First-principles data

Calculations on LaHfP2 (space group R-3m) (on the lattice of SrHfP2) with r²SCAN yield a basal-plane ρe-ph at room temperature of 20.13 uOhm cm, an e-ph resistivity at room temperature (I ∥ c) of 22.88 uOhm cm, an electron-phonon coupling constant λ of 0.350 and an electron MFP at room temperature of 7.882 nm.

With PBEsol, we obtain for Sc3Cu4Si2 (space group P-62m) (on the lattice of Sc3Zn4Si2) a basal-plane ρe-ph at room temperature of 35.35 uOhm cm, an e-ph resistivity at room temperature (I ∥ c) of 18.80 uOhm cm, an electron-phonon coupling constant λ of 0.331 and an electron MFP at room temperature of 5.417 nm.

Calculations on Ti3TaZn2 (space group P-3m1) with PBEsol (remark: doubtful) yield a basal-plane ρe-ph at room temperature of 96.07 uOhm cm, an e-ph resistivity at room temperature (I ∥ c) of 82.27 uOhm cm, an electron-phonon coupling constant λ of 0.769 and an electron MFP at room temperature of 1.491 nm.

With r²SCAN, we obtain for tetragonal HfSb2 (hafnium diantimonide) (space group No. 139) a basal-plane ρe-ph at room temperature of 16.04 uOhm cm, an e-ph resistivity at room temperature (I ∥ c) of 14.70 uOhm cm, an electron-phonon coupling constant λ of 0.548 and an electron MFP at room temperature of 8.451 nm.

With r²SCAN, we obtain for TiNbWAl (space group P4mm) a basal-plane ρe-ph at room temperature of 48.26 uOhm cm, an e-ph resistivity at room temperature (I ∥ c) of 82.86 uOhm cm, an electron-phonon coupling constant λ of 0.477 and an electron MFP at room temperature of 5.138 nm.

Calculations on HfVGe (space group P4/nmm) with r²SCAN yield a basal-plane ρe-ph at room temperature of 12.77 uOhm cm, an e-ph resistivity at room temperature (I ∥ c) of 29.82 uOhm cm, an electron-phonon coupling constant λ of 0.196 and an electron MFP at room temperature of 11.02 nm.

With r²SCAN, we obtain for tetragonal TiGaSb (space group No. 129) a basal-plane ρe-ph at room temperature of 55.67 uOhm cm, an e-ph resistivity at room temperature (I ∥ c) of 97.75 uOhm cm, an electron-phonon coupling constant λ of 1.157 and an electron MFP at room temperature of 1.906 nm.

Calculations on cuprostibite (dicopper antimonide) with PBEsol yield a basal-plane ρe-ph at room temperature of 8.500 uOhm cm, an e-ph resistivity at room temperature (I ∥ c) of 10.25 uOhm cm, an electron-phonon coupling constant λ of 0.317 and an electron MFP at room temperature of 12.87 nm.

With r²SCAN, we obtain for trigonal LiYAl4 (space group No. 164) a basal-plane ρe-ph at room temperature of 27.92 uOhm cm, an e-ph resistivity at room temperature (I ∥ c) of 44.39 uOhm cm, an electron-phonon coupling constant λ of 0.365 and an electron MFP at room temperature of 6.651 nm.

Calculations on LaAuAlSi2 (space group I4mm) with r²SCAN yield a basal-plane ρe-ph at room temperature of 21.12 uOhm cm, an e-ph resistivity at room temperature (I ∥ c) of 59.80 uOhm cm, an electron-phonon coupling constant λ of 0.597 and an electron MFP at room temperature of 7.007 nm.

Calculations on tetragonal PdInSb (space group No. 129) with r²SCAN yield a basal-plane ρe-ph at room temperature of 18.50 uOhm cm, an e-ph resistivity at room temperature (I ∥ c) of 32.57 uOhm cm, an electron-phonon coupling constant λ of 0.645 and an electron MFP at room temperature of 6.402 nm.

Calculations on tetragonal ScHfZnCd (space group No. 99) (on the lattice of ScHfZnIn) with r²SCAN yield a basal-plane ρe-ph at room temperature of 30.85 uOhm cm, an e-ph resistivity at room temperature (I ∥ c) of 30.47 uOhm cm, an electron-phonon coupling constant λ of 0.351 and an electron MFP at room temperature of 5.905 nm.

With PBEsol, we obtain for trigonal GaAl5N5P (space group No. 156) (+1% biaxial strain in the (0001) plane) (remark: doubtful) a basal-plane ρe-ph at room temperature of 189.0 uOhm cm, an e-ph resistivity at room temperature (I ∥ c) of 832.9 uOhm cm, an electron-phonon coupling constant λ of 0.752 and an electron MFP at room temperature of 4.572 nm.

With r²SCAN, we obtain for tetragonal HfTiMoCu (space group No. 99) a basal-plane ρe-ph at room temperature of 30.24 uOhm cm, an e-ph resistivity at room temperature (I ∥ c) of 30.18 uOhm cm, an electron-phonon coupling constant λ of 0.623 and an electron MFP at room temperature of 3.455 nm.

With r²SCAN, we obtain for tetragonal BaCu2P4 (space group No. 139) a basal-plane ρe-ph at room temperature of 71.24 uOhm cm, an e-ph resistivity at room temperature (I ∥ c) of 97.47 uOhm cm, an electron-phonon coupling constant λ of 0.594 and an electron MFP at room temperature of 8.626 nm.

Calculations on AuAg5 (space group P4/mmm) with PBEsol yield a basal-plane ρe-ph at room temperature of 1.928 uOhm cm, an e-ph resistivity at room temperature (I ∥ c) of 2.274 uOhm cm, an electron-phonon coupling constant λ of 0.134 and an electron MFP at room temperature of 45.42 nm.

Calculations on tetragonal V3Mo2Ru (space group No. 123) with r²SCAN yield a basal-plane ρe-ph at room temperature of 9.645 uOhm cm, an e-ph resistivity at room temperature (I ∥ c) of 13.45 uOhm cm, an electron-phonon coupling constant λ of 0.430 and an electron MFP at room temperature of 8.817 nm.

With PBEsol, we obtain for rhombohedral Rh (rhodium) (space group No. 166) a basal-plane ρe-ph at room temperature of 8.456 uOhm cm, an e-ph resistivity at room temperature (I ∥ c) of 8.672 uOhm cm, an electron-phonon coupling constant λ of 0.474 and an electron MFP at room temperature of 5.566 nm. Experiment gives Rh (Fm-3m) a resistivity of 4.33 μΩ cm (273 K), a resistivity of 4.5 μΩ cm (293 K, wrought metal) and an electron–phonon coupling constant of 0.27 (empirical, from tunnelling, Tc and specific heat).

With r²SCAN, we obtain for hexagonal ZrNi2Sb (space group No. 194) a basal-plane ρe-ph at room temperature of 45.71 uOhm cm, an e-ph resistivity at room temperature (I ∥ c) of 155.1 uOhm cm, an electron-phonon coupling constant λ of 0.554 and an electron MFP at room temperature of 3.825 nm.

Calculations on tetragonal Ti2MoGa (space group No. 123) with r²SCAN yield a basal-plane ρe-ph at room temperature of 21.58 uOhm cm, an e-ph resistivity at room temperature (I ∥ c) of 36.06 uOhm cm, an electron-phonon coupling constant λ of 0.420 and an electron MFP at room temperature of 5.518 nm.

Calculations on rhombohedral PdAgN2 (space group No. 166) with PBEsol (remark: doubtful) yield a basal-plane ρe-ph at room temperature of 118.6 uOhm cm, an e-ph resistivity at room temperature (I ∥ c) of 139.7 uOhm cm, an electron-phonon coupling constant λ of 1.834 and an electron MFP at room temperature of 0.876 nm.

Calculations on hexagonal Ag3Al5 (space group No. 187) with r²SCAN yield a basal-plane ρe-ph at room temperature of 9.818 uOhm cm, an e-ph resistivity at room temperature (I ∥ c) of 13.58 uOhm cm, an electron-phonon coupling constant λ of 0.432 and an electron MFP at room temperature of 11.66 nm.

Calculations on hexagonal MoRu5 (space group No. 189) with PBEsol yield a basal-plane ρe-ph at room temperature of 14.03 uOhm cm, an e-ph resistivity at room temperature (I ∥ c) of 14.74 uOhm cm, an electron-phonon coupling constant λ of 0.447 and an electron MFP at room temperature of 6.032 nm.

With r²SCAN, we obtain for hexagonal Zr2NTe (space group No. 194) a basal-plane ρe-ph at room temperature of 31.26 uOhm cm, an e-ph resistivity at room temperature (I ∥ c) of 27.25 uOhm cm, an electron-phonon coupling constant λ of 0.525 and an electron MFP at room temperature of 5.314 nm.

With r²SCAN, we obtain for tetragonal ZrTi2Ru (space group No. 123) a basal-plane ρe-ph at room temperature of 25.47 uOhm cm, an e-ph resistivity at room temperature (I ∥ c) of 42.20 uOhm cm, an electron-phonon coupling constant λ of 0.507 and an electron MFP at room temperature of 3.680 nm.

Calculations on trigonal ZrTi (space group No. 164) (2 + 2 superlattice) with PBEsol yield a basal-plane ρe-ph at room temperature of 79.22 uOhm cm, an e-ph resistivity at room temperature (I ∥ c) of 116.3 uOhm cm, an electron-phonon coupling constant λ of 0.743 and an electron MFP at room temperature of 2.029 nm.

With r²SCAN, we obtain for trigonal SrLaCu2As2 (space group No. 164) (on the lattice of SrLaPt2As2) a basal-plane ρe-ph at room temperature of 69.13 uOhm cm, an e-ph resistivity at room temperature (I ∥ c) of 573.1 uOhm cm, an electron-phonon coupling constant λ of 0.467 and an electron MFP at room temperature of 3.426 nm.

Calculations on tetragonal RuRh (space group No. 129) with r²SCAN yield a basal-plane ρe-ph at room temperature of 8.232 uOhm cm, an e-ph resistivity at room temperature (I ∥ c) of 10.72 uOhm cm, an electron-phonon coupling constant λ of 0.604 and an electron MFP at room temperature of 5.514 nm.

Calculations on tetragonal TiPd3 (space group No. 139) with PBEsol yield a basal-plane ρe-ph at room temperature of 18.89 uOhm cm, an e-ph resistivity at room temperature (I ∥ c) of 14.05 uOhm cm, an electron-phonon coupling constant λ of 0.219 and an electron MFP at room temperature of 9.897 nm.

With r²SCAN, we obtain for hexagonal Ti4InN2S (space group No. 187) a basal-plane ρe-ph at room temperature of 27.67 uOhm cm, an e-ph resistivity at room temperature (I ∥ c) of 56.10 uOhm cm, an electron-phonon coupling constant λ of 0.427 and an electron MFP at room temperature of 4.792 nm.

Calculations on tetragonal Ti3Ga (space group No. 139) with PBEsol yield a basal-plane ρe-ph at room temperature of 31.48 uOhm cm, an e-ph resistivity at room temperature (I ∥ c) of 105.5 uOhm cm, an electron-phonon coupling constant λ of 0.489 and an electron MFP at room temperature of 3.148 nm.

With PBEsol, we obtain for trigonal Co2AlGe2 (space group No. 164) (on the lattice of Co2AlSi2) a basal-plane ρe-ph at room temperature of 9.055 uOhm cm, an e-ph resistivity at room temperature (I ∥ c) of 13.06 uOhm cm, an electron-phonon coupling constant λ of 0.190 and an electron MFP at room temperature of 15.75 nm.